DFT results

| Formula | Space group | Method | Result |
|---|---|---|---|
| orthorhombic Al6SO2Se6 | No. 44 | HSE06 | mean distance from O to its 2 nearest neighbours 1.694 Å |
| monoclinic KRbSn2SO2 | No. 12 | HSE06 | mean distance from O to its 2 nearest neighbours 2.042 Å; mean distance from S to its 2 nearest neighbours 2.584 Å |